DFT results

Compound	Space group	System	Theory	Calculated energy gap [eV]	experiment
tin(IV) oxide	P1, no. 1	-	LDA+SOC	2.22	SnO2 (P42/mnm): band gap 3.5 eV (n-type electrode)
NbAu3Ni	C2/c, no. 15	-	DFT (PBEsol)	0.00	-
PbHgZn2Se4	P3m1	-	WC	0.69	-
Ga2TaSbO8	Cmmm, no. 65	at 9 gigapascals	HSE06 hybrid DFT	3.62	-